Computed values

At the transition-state theory on PBEsol level, a single Cu adatom at a close-packed step, with Ru in every second site of its edge, of Cu(100) (remark: the same calculation in r2SCAN+rVV10 missed its lab check on barriers; the added element's arrangement is assumed) shows a step-down hop rate per path at 25 °C of 0.46 s⁻¹, a step-down hop rate per path at 100 °C of 180 s⁻¹, a step-down hop rate per path at 250 °C of 160000 s⁻¹ and a step-down hop rate per path at 400 °C of 7.1e+06 s⁻¹.